Simulation summary

Within r2SCAN+rVV10, the reaction [C7H8N]* + HfCl4 → Cl* + [C7H8N]HfCl3 at a full inhibitor layer of p-toluidine (bound by toluidine + OH* → C7H8N* + H2O; 4.2 per nm²) on a-HfO2 (6.7 OH/nm²) (1.19 nm² surface unit cell) (remark: not checked against measurements; an unconfirmed saddle; one patch of a glass that a learned potential made) is found to have a transition-state energy relative to the separated reactants of 0.79 eV and a reaction barrier from the adsorbed state of 1.17 eV. H2 adsorbed on a full inhibitor layer of acetic acid (bound by AcOH → C2H3O2* + ½ H2; 5.6 per nm²) on bare (100) face of TiN (at a gas pressure of 10 Pa, in a 1.78 nm² simulation cell) was studied in transition-state theory on optB88-vdW//r2SCAN+rVV10 (remark: r2SCAN+rVV10 missed its lab check on layers' densities and losses), where its log10 of the equilibrium fractional coverage by the intact molecule at 250 °C, ignoring reactions equals -7.9. The reaction O-[C3H9Si]* + HfCl4 → O-HfCl3* + [C3H9Si]Cl at a full inhibitor layer of (dimethylamino)trimethylsilane (bound by SiMe3(NMe2) → SiC3H9* + C2H6N*; 0.7 per nm²) on dried amorphous SiO2, with strained, exposed Si and 1.4 free OH per nm² (1.45 nm² cell, gas at 10 Pa) was studied in transition-state theory on rev-vdW-DF2//r2SCAN+rVV10 (remark: not checked against measurements; one patch of a glass that a learned potential made; the slab has a lower form; with estimated vibrations), where its log10 of the forward rate constant from the adsorbed state (s⁻¹) at 250 °C equals -7.7. Within optB88-vdW//r2SCAN+rVV10, the reaction Ru(tmm)(CO)3 → C7H5O3Ru* + H* (by C-H scission; Ru(tmm)(CO)3 = tricarbonyl(trimethylenemethane)ruthenium) at a full inhibitor layer of octylphosphonic acid (bound by OctPO3H2 → PC8H18O3* + ½ H2; 5.7 per nm²), less one molecule per cell, on bare Ru(0001) (1.57 nm² cell) (remark: not checked against measurements; from a constrained structure, not a true saddle; the reference layer relaxed to a lower form) is found to have a transition-state energy relative to the separated reactants of 3.06 eV, a reaction barrier from the adsorbed state of 3.90 eV and an inhibitor-induced shift in transition-state energy (inhibited minus uninhibited surface, each at its best site) of 5.79 eV. Tetrakis(dimethylamido)hafnium adsorbed on hydroxylated rutile SnO2(110) (4.7 terminal and 4.7 bridging OH per nm²) (at a gas pressure of 10 Pa, in a 1.29 nm² simulation cell) was studied in transition-state theory on r2SCAN+rVV10 (remark: not checked against measurements; a lower, reacted state exists; an electron probably moves on adsorption; sensitive to the slab's thickness), where its log10 of the equilibrium fractional coverage by the intact molecule at 250 °C, ignoring reactions equals -5.8. Within transition-state theory on r2SCAN+rVV10, the reaction CoCp(CO)2 → Co(C5H5)(CO)* + CO* (CoCp(CO)2 = dicarbonyl(cyclopentadienyl)cobalt) at a full inhibitor layer of (dimethylamino)trimethylsilane (bound by SiMe3(NMe2) → SiC5H14N* + ½ H2; 2.0 per nm²) on bare cobalt(0001) (at a gas pressure of 10 Pa, in a 1.47 nm² simulation cell) (remark: not checked against measurements; from a constrained structure, not a true saddle; with estimated vibrations) is found to have an Arrhenius activation energy of the surface reaction starting from the adsorbed state at 250 °C of 0.25 eV, a log10 of the first-order pre-exponential factor for reaction of the adsorbed species in s⁻¹ at 250 °C of 13.1, a log10 of the forward rate constant from the adsorbed state (s⁻¹) at 250 °C of 10.7, a log10 of the reverse rate constant in s⁻¹ at 250 °C of 8.7 and a log10 of the forward turnover frequency in s⁻¹ at 250 °C, neglecting the reverse reaction of 4.2. Within transition-state theory on rev-vdW-DF2//r2SCAN+rVV10 (no better than guessing on published processes), the initial uptake of bis(ethylcyclopentadienyl)ruthenium with no inhibitor on bare Ru(0001) versus hydroxylated rutile SnO2(110), with 4.7 terminal OH and 4.7 bridging OH per nm² (p_precursor = 10 Pa) (remark: this method missed its lab check on sticking probabilities; first steps on ideal surfaces, not a film's selectivity; this approach missed its lab check on selectivity; uptake on Ru(0001) may be too high) is found to have a log10 of the uptake rate ratio of Ru(0001) to SnO2 at 150 °C of 18.3, a log10 of the uptake rate ratio of Ru(0001) to SnO2 at 250 °C of 15.6 and a log10 of the uptake rate ratio of Ru(0001) to SnO2 at 350 °C of 13.7. The reaction HfCp(NMe2)3 → Hf(C5H5)(NMe2)2* + NMe2* (HfCp(NMe2)3 = (cyclopentadienyl)tris(dimethylamido)hafnium) at a full inhibitor layer of thiophene (bound by thiophene → C4H3S* + ½ H2; 4.7 per nm²), less one molecule per cell, on bare copper(111) (at a gas pressure of 10 Pa, in a 1.48 nm² simulation cell) was studied in transition-state theory on optB88-vdW//r2SCAN+rVV10 (remark: not checked against measurements; a surface atom is drawn up, over an unknown barrier; an unconfirmed saddle; the inhibitors move aside, over an unknown barrier; the product can fall back, so it assumes a further step that takes 1 s; with estimated vibrations), where its log10(r_net / s⁻¹) per site at 150 °C, competing reactions neglected equals -27.2, its log10(r_net / s⁻¹) per site at 250 °C, competing reactions neglected equals -25.3 and its log10(r_net / s⁻¹) per site at 350 °C, competing reactions neglected equals -23.9. The reaction N-H* + Ru(PhEt)(Et-chd) → N-Ru(PhEt)(Et-chd·H)* (Ru(PhEt)(Et-chd) = (1-ethyl-1,4-cyclohexadiene)(ethylbenzene)ruthenium) on a-Si2N2O surface with 1.7 NH2 nm⁻², 3.4 OH nm⁻² and 3.4 NH nm⁻² (at a gas pressure of 10 Pa, in a 1.18 nm² simulation cell) was studied in transition-state theory on HSE06-D3(BJ)//r2SCAN+rVV10 (remark: r2SCAN+rVV10 missed its lab check on sticking probabilities; a lower path may exist; its edge-sharing tetrahedra may be unusually reactive; one patch of a glass that a learned potential made; the product can fall back, so it assumes a further step that takes 1 s; the slab has a lower form; with estimated vibrations), where its log10(r_net / s⁻¹) per site at 150 °C, competing reactions neglected equals -21.8, its log10(r_net / s⁻¹) per site at 250 °C, competing reactions neglected equals -20.7, its log10(r_net / s⁻¹) per site at 350 °C, competing reactions neglected equals -20.0 and its log10(r_net / s⁻¹) per site at 450 °C, competing reactions neglected equals -19.5. The reaction Si-H* + Ru(dmbd)(CO)3 → Si-Ru(CO)3(dmbd·H)* (Ru(dmbd)(CO)3 = tricarbonyl(2,3-dimethylbutadiene)ruthenium) on Si(100)-(2×1), with one NH2 and one H on each dimer, and every NH2 on the same side of the row (1.18 nm² cell) was studied in HSE06-D3(BJ)//r2SCAN+rVV10 (remark: r2SCAN+rVV10 missed its lab check on barriers; the saddle may be that of another motion), where its reaction barrier from the adsorbed state equals 1.51 eV and its transition-state energy relative to the separated reactants equals 0.83 eV. Within transition-state theory on HSE06-D3(BJ)//r2SCAN+rVV10 (no better than guessing on published processes), the initial uptake of bis(cyclopentadienyl)ruthenium with no inhibitor on Cl-passivated Si(100)-2×1 surface (one Cl per dimer atom) relative to amorphous SiO2 with 4.1 OH groups per nm² (p_precursor = 10 Pa) (remark: r2SCAN+rVV10 missed its lab check on sticking probabilities; first steps on ideal surfaces, not a film's selectivity; one patch of a glass that a learned potential made; the limits are for a further step that takes 1 s or no time; the slab has a lower form; this approach missed its lab check on selectivity; uptake on Cl-terminated Si may be too high) is found to have a lower limit of the log10 uptake rate ratio (Cl-terminated Si/SiO2) at 150 °C of -34.7, a lower limit of the log10 uptake rate ratio (Cl-terminated Si/SiO2) at 250 °C of -30.6, a lower limit of the log10 uptake rate ratio (Cl-terminated Si/SiO2) at 350 °C of -26.5, a high end of the range of log10(rate of uptake on Si with Cl termination / rate on SiO2) at 150 °C of -24.5, a high end of the range of log10(rate of uptake on Si with Cl termination / rate on SiO2) at 250 °C of -20.9 and a high end of the range of log10(rate of uptake on Si with Cl termination / rate on SiO2) at 350 °C of -18.3. The reaction Mo(CO)6 → MoC6O6(NH2)* (in which the surface's Si-N bond parts, with what it took from the surface in brackets) at a full inhibitor layer of octylphosphonic acid (bound by OctPO3H2 + NH2* → PC8H18O3* + NH3; 4.3 per nm²), less one molecule per cell, on amorphous Si3N4 with 4.3 NH2 and 4.3 NH per nm² (1.16 nm² cell) was studied in HSE06-D3(BJ)//r2SCAN+rVV10 (remark: not checked against measurements; from a constrained structure, not a true saddle; its edge-sharing tetrahedra may be unusually reactive; one patch of a glass that a learned potential made; the reference layer relaxed to a lower form; the slab has a lower form), where its transition-state energy relative to the separated reactants equals 4.00 eV, its reaction barrier from the adsorbed state equals 4.53 eV and its inhibitor-induced shift in transition-state energy (inhibited minus uninhibited surface, each at its best site) equals 3.12 eV. The reaction [C6H7N]* + HfCl4 → [C6H7N]·HfCl4 at a full inhibitor layer of aniline (bound by aniline → aniline*; 0.9 per nm²) on amorphous Al2O3 bearing 7.2 fluorine atoms per square nanometer (at a gas pressure of 10 Pa, in a 1.11 nm² simulation cell) was studied in transition-state theory on rev-vdW-DF2//r2SCAN+rVV10 (remark: not checked against measurements; no saddle was found; one patch of a glass that a learned potential made; the products lie above the transition state; the slab has a lower form; with estimated vibrations), where its log10(r_net / s⁻¹) per site at 150 °C, competing reactions neglected equals -7.6, its log10(r_net / s⁻¹) per site at 250 °C, competing reactions neglected equals -5.1 and its log10(r_net / s⁻¹) per site at 350 °C, competing reactions neglected equals -3.4. H2O adsorbed on a full inhibitor layer of butylphosphonic acid (bound by BuPO3H2 → PC4H10O3* + ½ H2; 5.2 per nm²) on uncovered cubic TaN(100) in a distorted form (1.54 nm² surface unit cell) was studied in rev-vdW-DF2//r2SCAN+rVV10 (remark: r2SCAN+rVV10 missed its lab check on layers' densities and losses; the ideal slab's distortion is peculiar to this cell; the reference surface relaxed to a lower form), where its energy change on adsorption of the intact molecule (negative if bound) equals -0.10 eV. Within optB88-vdW//r2SCAN+rVV10, the reaction HfCl4 → HfCl3* + Cl* at a full inhibitor layer of aniline (bound by aniline + OH* → C6H6N* + H2O; 4.9 per nm²), less one molecule per cell, on (0001) facet of wurtzite-type ZnO bearing 5.6 bridging hydroxyl (OH) groups per square nanometer (1.44 nm² surface unit cell) (remark: not checked against measurements; from a constrained structure, not a true saddle; the polar slab has an unscreened field; the top may be a constrained point on the way into the layer) is found to have a transition-state energy relative to the separated reactants of 0.40 eV. The initial uptake of tricarbonyl(2,3-dimethylbutadiene)ruthenium with no inhibitor on TiN(111), with a full layer of NH in the places of the next N versus methylated amorphous SiO2 (a model of SiOCH), with 2.8 Si-CH3 and 1.4 OH per nm² (p_precursor = 10 Pa) was studied in transition-state theory on r2SCAN+rVV10 (no better than guessing on published processes) (remark: this method missed its lab check on sticking probabilities; first steps on ideal surfaces, not a film's selectivity; one patch of a glass that a learned potential made; the limits are for a further step that takes 1 s or no time; the slab may have a lower form; this approach missed its lab check on selectivity; uptake on NH-covered TiN may be too low; uptake on SiOCH may be too low), where its lower limit of log10 of the uptake rate on NH-covered TiN over that on SiOCH (150 °C) equals -10.1, its lower limit of log10 of the uptake rate on NH-covered TiN over that on SiOCH (250 °C) equals -10.2, its lower limit of log10 of the uptake rate on NH-covered TiN over that on SiOCH (350 °C) equals -10.2, its upper limit of log10 of the uptake rate on NH-covered TiN over that on SiOCH (150 °C) equals -3.0, its upper limit of log10 of the uptake rate on NH-covered TiN over that on SiOCH (250 °C) equals -0.3 and its upper limit of log10 of the uptake rate on NH-covered TiN over that on SiOCH (350 °C) equals 1.5. Within rev-vdW-DF2//r2SCAN+rVV10, the reaction MoO2Cl2 → MoO2Cl* + Cl* at a full inhibitor layer of iodoethane (bound by EtI → C2H5* + I*; 2.6 per nm²) on bare Mo(110) (1.54 nm² cell) (remark: not checked against measurements; the inhibitors move aside, over an unknown barrier) is found to have an E(adsorbed products) − E(separated reactants) of -2.98 eV. Within transition-state theory on r2SCAN+rVV10, the reaction MoOF3* + H2 → MoHOF2* + HF on amorphous WO3 with 4.1 OH/nm² (native-oxide model for W) after O-H* + MoOF4 → O-MoOF3* + HF (at a gas pressure of 10 Pa, in a 1.46 nm² simulation cell) (remark: not checked against measurements; one patch of a glass that a learned potential made; the precursor's own reaction is doubtful) is found to have a log10(r_net / s⁻¹) per site at 150 °C, competing reactions neglected of -14.6, a log10(r_net / s⁻¹) per site at 250 °C, competing reactions neglected of -10.8, a log10(r_net / s⁻¹) per site at 350 °C, competing reactions neglected of -8.4 and a log10(r_net / s⁻¹) per site at 450 °C, competing reactions neglected of -6.7. The reaction O-H* + HfCl4 → O-HfCl3* + HCl on (3 OH + 1 H2O) per 4 top Ga atoms on GaN(0001) (1.05 nm² surface unit cell) was studied in rev-vdW-DF2//r2SCAN+rVV10 (remark: r2SCAN+rVV10 missed its lab check on barriers; a lower path may exist; includes a surface proton's move; other bonds change too; the polar slab has an unscreened field; the slab has a lower form), where its reaction barrier from the adsorbed state equals 0.33 eV. Within HSE06-D3(BJ)//r2SCAN+rVV10, the reaction Si-H* + Si3H8 → Si-SiH(SiH3)2* + H2 on H-terminated Si0.5Ge0.5(100)-(2×1) (one H per dimer atom) (1.22 nm² surface unit cell) (remark: r2SCAN+rVV10 missed its lab check on barriers; one random arrangement of the alloy) is found to have a reaction barrier from the adsorbed state of 2.11 eV and a transition-state energy relative to the separated reactants of 1.42 eV. Within transition-state theory on optB88-vdW//r2SCAN+rVV10, the reaction Hf(NMe2)4 → C8H23HfN4* + H* (by C-H scission; Hf(NMe2)4 = tetrakis(dimethylamido)hafnium) at a full inhibitor layer of (dimethylamino)trimethylsilane (bound by SiMe3(NMe2) → SiC5H14N* + ½ H2; 2.0 per nm²) on bare rhodium(111) (at a gas pressure of 10 Pa, in a 0.99 nm² simulation cell) (remark: not checked against measurements; its electronic state is in doubt; r2SCAN+rVV10's magnetism here may be an artefact; with estimated vibrations) is found to have an Arrhenius activation energy of the surface reaction starting from the adsorbed state at 250 °C of 0.81 eV, a log10 of the forward rate constant from the adsorbed state (s⁻¹) at 250 °C of 0.7, a log10 of the reverse rate constant in s⁻¹ at 250 °C of 9.0 and a log10 of the reactive uptake coefficient at 250 °C of -7.3. The reaction Ru(dmpd)* + H2 → RuH* + Hdmpd on AlN(0001), with NH2 on three in four of the top Al atoms and NH3 on the rest, carrying the product of N-H* + Ru(dmpd)2 → N-Ru(dmpd)* + Hdmpd (1.00 nm² surface unit cell) was studied in rev-vdW-DF2//r2SCAN+rVV10 (remark: not checked against measurements; a structure isn't fully relaxed; the polar slab has an unscreened field; the precursor's own reaction is doubtful; the reference surface relaxed to a lower form), where its reaction energy including product desorption, relative to the separated reactants equals 3.11 eV and its gaseous product desorption energy equals 2.61 eV. The reaction Ru(C6H6)(chd·H)* + H2 → RuH(C6H6)(chd·H)* + H* (with that H on an atom that held the fragment) on O-Ru(C6H6)(chd·H)*-modified a-TiO2 (4.1 OH per square nanometre), the chemisorbed product of O-H* + Ru(C6H6)(chd) → O-Ru(C6H6)(chd·H)* (1.46 nm² surface unit cell) was studied in r2SCAN+rVV10 (remark: one patch of a glass that a learned potential made), where its transition-state Bader charge of the reacting O atom equals -1.01 e and its transition-state Bader charge of the reacting Ru atom equals 0.84 e. Tricarbonyl(trimethylenemethane)ruthenium adsorbed on a full inhibitor layer of bis(dimethylamino)dimethylsilane (bound by SiMe2(NMe2)2 + H* → SiC4H12N* + C2H7N; 2.0 per nm²), less one molecule per cell, on amorphous MoO3 with 4.1 OH per nm² (a model of molybdenum's native oxide) (1.46 nm² cell) was studied in transition-state theory on rev-vdW-DF2//r2SCAN+rVV10 (remark: not checked against measurements; one patch of a glass that a learned potential made; the reference layer relaxed to a lower form; with estimated vibrations), where its Arrhenius E_des for intact molecular desorption at 250 °C equals 0.66 eV, its log10 of the first-order rate constant for molecular desorption in s⁻¹ at 150 °C equals 9.7, its log10 of the first-order rate constant for molecular desorption in s⁻¹ at 250 °C equals 11.2 and its log10 of the first-order rate constant for molecular desorption in s⁻¹ at 350 °C equals 12.2.